CH3C(O)O(ads) → CH2C(O)O(ads) + H(ads) on the Mo(111) surface
functional: r2SCAN+rVV10//rev-vdW-DF2
remark: the same calculation in rev-vdW-DF2 missed its lab check
forward activation barrier from the adsorbed reactant: 0.89 eV

decomposition of the SiN adsorbate to N and Si adatoms on ruthenium (10-15)
functional: optB88-vdW//rev-vdW-DF2
remark: the same calculation in rev-vdW-DF2 missed its lab check
forward activation barrier from the adsorbed reactant: 0.77 eV